rhombohedral GeVO₃ (R3̄) / r2SCAN+U / total magnetic moment per atom 0.00 Bohr magnetons per atom
orthorhombic AlIrTa (Cmcm) / r2SCAN / total magnetic moment per atom 0.00 Bohr magnetons per atom
Ni3ZnN (P63/mmc) / r2SCAN / total magnetic moment per atom 0.00 Bohr magnetons per atom
trigonal VBe₄S₅ (P3m1) / r2SCAN+rVV10 / total magnetic moment per atom 0.00 Bohr magnetons per atom
monoclinic strontium selenite (P2₁/m) / r2SCAN+rVV10 / total magnetic moment per atom 0.00 Bohr magnetons per atom
orthorhombic potassium vanadium trioxide (Pbcm) / r2SCAN+rVV10 / total magnetic moment per atom 0.00 Bohr magnetons per atom
zinc-blende boron monophosphide (F4̄3m) / HSE06+D3 / total magnetic moment per atom 0.00 Bohr magnetons per atom
PbGeO4 (I41/a) / r2SCAN / total magnetic moment per atom 0.00 Bohr magnetons per atom
Ac3ThBi4 (C2/m) / r2SCAN / total magnetic moment per atom 0.00 Bohr magnetons per atom
cubic BiRbCs₂Te₃ (P2₁3) / r2SCAN+rVV10 / total magnetic moment per atom 0.00 Bohr magnetons per atom
orthorhombic PdRb₂P₂ (Cmcm) / r2SCAN+rVV10 / total magnetic moment per atom 0.00 Bohr magnetons per atom
orthorhombic Tb₃PS₂ (Immm) / r2SCAN (remark: 4f moments left out) / total magnetic moment per atom 0.00 Bohr magnetons per atom
thortveitite-type indium pyrosilicate / HSE06 / total magnetic moment per atom 0.00 Bohr magnetons per atom
hexagonal VMg₃S₄ (P6̄m2) / r2SCAN+rVV10 / total magnetic moment per atom 0.00 Bohr magnetons per atom
hexagonal SnAg₃ (P6₃/mmc) / r2SCAN+rVV10 / total magnetic moment per atom 0.00 Bohr magnetons per atom
TlYTe2 (R-3m) / r2SCAN / total magnetic moment per atom 0.00 Bohr magnetons per atom